DFT results

[DFT-LDA] ZrHf7Si8 in Pmmm: density of states within about 0.4 eV of the Fermi level = 0.520 states/eV per atom
[optB88-vdW] WMo2ReS8 in P3m1, (0001) in-plane biaxial strain of +2% (remark: doubtful: the average over energy may be far from the value at the Fermi level itself, and can even change the other way): density of states within about 0.4 eV of the Fermi level = 0.259 states/eV per atom
[r2SCAN+rVV10] NiAu in P4/mmm, in the ferromagnetic phase (remark: doubtful): density of states within about 0.4 eV of the Fermi level = 0.987 states/eV per atom, spin polarisation near the Fermi level = -64.35 %
[DFT (PBE)] PtAg6CuAl8 in Pmmm: density of states within about 0.4 eV of the Fermi level = 0.335 states/eV per atom
[DFT (r2SCAN)] In6O in R-3m: density of states within about 0.4 eV of the Fermi level = 0.297 states/eV per atom
[DFT (PBE)] Y3Ni6Si2 in Im-3m, under uniaxial strain of +2.4% in the [111] direction, other dimensions fixed (remark: doubtful: the average over energy may be far from the value at the Fermi level itself, and can even change the other way): density of states within about 0.4 eV of the Fermi level = 0.781 states/eV per atom
[DFT (PBE)] NaMn3Fe2O8 in R3m, at p = 3 GPa: density of states within about 0.4 eV of the Fermi level = 0.530 states/eV per atom, spin polarisation near the Fermi level = -93.97 %, largest spin moment on one atom = 3.522 μB
[PBE+D3(BJ)] Sn2Re2S7Se in P3m1, (0001) in-plane biaxial strain of +1%: density of states within about 0.4 eV of the Fermi level = 0.330 states/eV per atom, energy relative to the unstrained cell = 2.769 meV/atom, mean in-plane stress, positive in tension = 2.329 GPa
[rev-vdW-DF2] Ge2InSbTe5 in P-3m1, (0001) in-plane biaxial strain of +2.4%: density of states within about 0.4 eV of the Fermi level = 0.264 states/eV per atom, energy relative to the unstrained cell = 7.456 meV/atom, mean in-plane stress, positive in tension = 1.627 GPa
[RPBE] MnFe3 in C2/m, +4.5% [001] uniaxial strain: density of states within about 0.4 eV of the Fermi level = 1.149 states/eV per atom, largest spin moment on one atom = 2.198 μB
[DFT (r2SCAN)] WCu5 in P6322, at 9 GPa: density of states within about 0.4 eV of the Fermi level = 0.578 states/eV per atom
[DFT (PBEsol)] Co2Pd3Ni3Ge8 in Pm, (100) in-plane biaxial strain of +1.6%: density of states within about 0.4 eV of the Fermi level = 0.404 states/eV per atom
[PBE+D3(BJ)] SnZrNb2S8 in P3m1, (0001) in-plane biaxial strain of +0.8%: density of states within about 0.4 eV of the Fermi level = 0.355 states/eV per atom, energy relative to the unstrained cell = 1.423 meV/atom, mean in-plane stress, positive in tension = 1.358 GPa
[optB88-vdW] MnFePtCo9 in P3m1: density of states within about 0.4 eV of the Fermi level = 1.338 states/eV per atom, spin polarisation near the Fermi level = -40.61 %, largest spin moment on one atom = 2.942 μB
[r2SCAN+SOC] Ta4AlC3 in P63/mmc, (0001) in-plane biaxial strain of +1.2%: density of states within about 0.4 eV of the Fermi level = 0.294 states/eV per atom
[rSCAN] AuBi in P4/mmm: density of states within about 0.4 eV of the Fermi level = 0.409 states/eV per atom
[rSCAN] YVAs2 in P4/mmm: density of states within about 0.4 eV of the Fermi level = 0.569 states/eV per atom, largest spin moment on one atom = 2.166 μB
[DFT-LDA] Mg10GeBi in C2, ε_biax = +2.4% in the (001) plane, all other strains zero: density of states within about 0.4 eV of the Fermi level = 0.425 states/eV per atom, mean in-plane stress, positive in tension = 2.202 GPa
[DFT (r2SCAN)] alpha-Ga: density of states within about 0.4 eV of the Fermi level = 0.192 states/eV per atom
[GFN1-xTB (tight binding)] TaW2MoS8 in Pmm2: density of states within about 0.4 eV of the Fermi level = 0.280 states/eV per atom, shear modulus (Hill average) = 30.66 GPa, Young's modulus (Hill average) = 78.76 GPa
[DFT (r2SCAN)] Hf2Ti2AlN3 in P63/mmc, (0001) in-plane biaxial strain of +1%: density of states within about 0.4 eV of the Fermi level = 0.279 states/eV per atom, energy relative to the unstrained cell = 3.010 meV/atom, mean in-plane stress, positive in tension = 3.870 GPa
[DFT-LDA] InVSe4 in Pmn21, ε_biax = +1.6% in the (001) plane, all other strains zero (remark: doubtful: the average over energy may be far from the value at the Fermi level itself, and can even change the other way): density of states within about 0.4 eV of the Fermi level = 0.601 states/eV per atom
[WC] VFe6Co5 in Cmmm (remark: doubtful): density of states within about 0.4 eV of the Fermi level = 0.771 states/eV per atom, spin polarisation near the Fermi level = -43.99 %, largest spin moment on one atom = 2.790 μB
[DFT (PBEsol)] SnMoS5 in Pmn21: density of states within about 0.4 eV of the Fermi level = 0.386 states/eV per atom